Simulation summary

hexagonal NaPZn (P63/mmc, no. 194); PBE; V/N 21 Å3/atom